Crystal  Symmetry  Case  Functional  Remark  Result
monoclinic hafnium dioxide  -  Cd_Hf, N↑ − N↓ equivalent to 1 μB at q = -1 and 0 μB at q = -2  DFT-HSE06  one charge is never the lowest (negative U); such values missed their lab check  photoluminescence linewidth at 0 K for recombination of a conduction-band electron with the defect in charge state -1 0.56 eV
4H-silicon carbide  P63mc  Cl_C, hexagonal C site, spin moment 0 μB in charge state +3 and 1 μB in charge state +2, metastable in charge state +3  DFT-r2SCAN  such values missed their lab check  photoluminescence linewidth at 0 K for recombination of a conduction-band electron with the defect in charge state +3 0.26 eV; full width at half maximum of the emission band at 0 K for hole capture at charge +2 0.45 eV
beta-silicon nitride  P63/m  Nb_Si, N↑ − N↓ equivalent to 0 μB at q = +1 and 1 μB at q = 0  DD-r2SCAN  such values missed their lab check  photoluminescence linewidth at 0 K for recombination of a conduction-band electron with the defect in charge state +1 0.56 eV; full width at half maximum of the emission band at 0 K for hole capture at charge 0 0.56 eV
wurtzite GaN  P63mc  Si on Ga's site next to a vacancy of N, net spin 1 μB at charge +3 and 0 μB at charge +2, in a metastable form at charge +3  DFT-HSE06  one charge is never the lowest (negative U); the pair isn't bound at some charges; such values missed their lab check  photoluminescence linewidth at 0 K for recombination of a conduction-band electron with the defect in charge state +3 0.44 eV
diamond cubic silicon  -  V_Si–Te_Si center, N↑ − N↓ equivalent to 2 μB at q = 0 and 1 μB at q = -1  DD-r2SCAN  the spin is unsure; such values missed their lab check  full width at half maximum of the emission band at 0 K for hole capture at charge -1 0.13 eV
alpha-quartz SiO2  P3221  interstitial O, net spin 1 μB at charge -1 and 0 μB at charge -2, in a metastable form at charge -1  HISS  such values missed their lab check  photoluminescence linewidth at 0 K for recombination of a conduction-band electron with the defect in charge state -1 0.76 eV; full width at half maximum of the emission band at 0 K for hole capture at charge -2 0.68 eV